Simulation summary

GaNi₂Mo [P4/mmm, No. 123] by GGA-PBEsol => elastic constant C33 265.2 GPa, elastic constant C44 138.2 GPa, direction-averaged Drude plasma frequency 5.773 eV, Drude ħω_p (ab-plane component) 6.078 eV, ħω_p,c 5.107 eV, direction-averaged ρλ 7.127 10⁻¹⁶ Ω m²